Computed values

According to r2SCAN+rVV10, Ba3CuGe5 [P-62m] has a formation enthalpy of -0.60 eV per atom. According to r2SCAN, Cs4 Cu4 Se5 [C2/m] has a formation enthalpy of -0.76 eV per atom. According to r2SCAN+U+rVV10, RuVCl6 [C2] has a formation enthalpy of -1.11 eV per atom. According to r2SCAN+U, double perovskite Sr2CoUO6 has a formation enthalpy of -2.95 eV per atom. According to r2SCAN, O5 Tl4 W1 [Aea2] has a formation enthalpy of -1.38 eV per atom. At the PBE level, Ba2 Ni1 O6 Te1 [R-3m] shows a formation enthalpy of -1.80 eV per atom. At the r2SCAN+rVV10 level, H7 K3 O17 S4 [P1] shows a formation enthalpy of -1.54 eV per atom. According to r2SCAN, Al1 B4 Mo1 [P6/mmm] has a formation enthalpy of -0.17 eV per atom.